First-principles data

formula & system & method & remark & free energy of reaction (each gas at 1 bar, 25 °C) [eV] & free energy of reaction (each gas at 1 bar, 400 °C) [eV] & free energy of reaction (each gas at 1 bar, 900 °C) [eV] \\
\hline
hydrogenated amorphous SiC with 42 atomic percent hydrogen (simulated as Si40C44H60) & reaction Si-C + HBr → Si-Br + H-C of one molecule with one Si-C bond, at one 1.92 Å bond picked as typical, with the attacked Si bonded to 4 C, and the leaving C to 2 H and 2 Si at angles of 103°, 109° and 120° to the bond & r2SCAN+rVV10 & this method missed its lab check on reaction energies; the glass is a bond-switching model & 2.92 & 3.55 & 4.37 \\
a-Zr2Al2O7 & reaction Al-O + H2 → Al-H + H-O of one molecule with one Al-O bond, at one 1.73 Å bond picked as typical, with the attacked Al bonded to 4 O, and the leaving O to 2 Al and 1 Zr at angles of 117° and 130° to the bond & r2SCAN+rVV10 & this method missed its lab check on reaction energies; a learned potential made the glass; the search is unsure in glasses with a metal; the attacked bond doesn't fully break & 1.74 & 2.23 & 2.89 \\
amorphous As2Se3 & reaction As-As + HF → As-F + H-As of one molecule with one As-As bond, at one 2.51 Å bond picked as typical, with the attacked As bonded to 2 Se and 1 As, and the leaving As to 2 Se and 1 As at angles of 94° and 101° to the bond & r2SCAN+rVV10 & this method missed its lab check on reaction energies; a learned potential made the glass & 1.14 & 1.69 & 2.37 \\
a-InGaZnO4 & reaction In-O + HBr → In-Br + H-O of one molecule with one In-O bond, at one 2.19 Å bond picked for a low transition state, with the attacked In bonded to 6 O, and the leaving O to 1 Zn and 3 In at angles of 93°, 98° and 128° to the bond & r2SCAN+rVV10 & this method missed its lab check on reaction energies; a learned potential made the glass; other bonds change too; the search is unsure in glasses with a metal; the molecule falls apart with no barrier; the attacked bond doesn't fully break & 0.68 & 1.27 & 2.04 \\